With DFT-r2SCAN, we obtain for a neutral Fe-on-Ni antisite defect in FeNiP (P6̄2m) (supercell size: 27 atoms, reference: pure elements) (remark: doubtful: it includes the strain energy of another functional's geometry) a defect formation energy of 0.23 eV.

With DFT-PBE, we obtain for the (112̄0) surface plane of RbTiPBr₂ (P6̄m2) (film thickness 6.3 Å) an ionisation energy of 4.40 eV.

With PET-MAD-S 1.6 (machine-learned potential), we obtain for a neutral Ta vacancy (site 2 of 2) in Hf₂Ta₃C₅ (Immm) (supercell size: 30 atoms, reference: pure elements) a defect formation energy of 5.31 eV.

Calculations on a (100)-oriented film of GeSiN₂O (ca. 10 Å thick, in the ordered crystal's own setting, outermost N sites occupied by Sb) with PBE0@PBE yield an ionisation energy of 5.35 eV.

With DFT-PBE, we obtain for Al replacing Zn in MgZnSiO₄ (I2₁2₁2₁) (on 1 of 4 sublattice sites) (remark: doubtful) a total spin moment per cell of 0.185 Bohr magnetons and a maximum local spin moment of 0.092 Bohr magnetons.

With PW91, we obtain for the (010) surface plane of Ti₂N₂O (Cmc2₁) (film thickness 9.1 Å) a calculated smallest direct gap of 2.071 eV.

Calculations on Na₂In₃Pb₃ (Pmmm) with DFT-PBE yield a volume of 28.4 Å^3/atom.

With DFT-PBEsol, we obtain for Os₄GeSn₃ (R3) a density of 14.91 g/cm3, an average distance from each atom to its closest neighbor of 2.560 angstrom, a lattice constant a of 7.293 angstrom, a lattice constant c of 8.631 angstrom and an average distance between Os and its 13 nearest neighbours of 2.918 angstrom.

Calculations on Si replacing Ga (site 1 of 2) in In₃Ga₂AlP₆ (P3m1) (on 1 of 6 sublattice sites) with DFT-PBE (remark: doubtful) yield a calculated largest energy gap near the Fermi level of 0.368 eV.

With HSE06@PBE, we obtain for SnGeSeTe (R3m) a calculated smallest direct gap of 0.632 eV.

Calculations on As replacing S (next to 2 Ga and 1 Ge) in Ga₄GeS₈ (C2/m) (on 1 of 24 sublattice sites) with DFT-PBE yield a total spin moment per cell of 1 Bohr magnetons and a maximum local spin moment of 0.288 Bohr magnetons.

With DFT (LDA), we obtain for Ag₂MgZn₃ (Cmcm) a volume of 14.8 Å^3/atom.

Calculations on the (112̄0) surface plane of CoNiGe₂Si₂ (R3m) (film thickness 5.8 Å) with DFT-PBEsol yield an electronic density of states near the Fermi level (within about 0.2 eV) of 0.656 states/eV per atom.

With PBE+D3, we obtain for As replacing S in Cs₂Na₂TeS (P4mm) (on 1 of 4 sublattice sites) a total spin moment per cell of 1 Bohr magnetons and a maximum local spin moment of 0.693 Bohr magnetons.

With PBE+D3(BJ), we obtain for Sn₃GeS₄Se₄ (P3m1) (remark: doubtful) a mean electronic dielectric constant ε_∞ of 11.14 and a long-wavelength refractive index n_∞ averaged over polarisation directions of 3.338.

With LAK, we obtain for Cd replacing In in InPS₄ (I4̄) (on 1 of 5 sublattice sites) (remark: doubtful: the moment doesn't fit the electron count, so bands are partly filled on this k-mesh) a total spin moment per cell of 0.637 Bohr magnetons and a maximum local spin moment of 0.046 Bohr magnetons.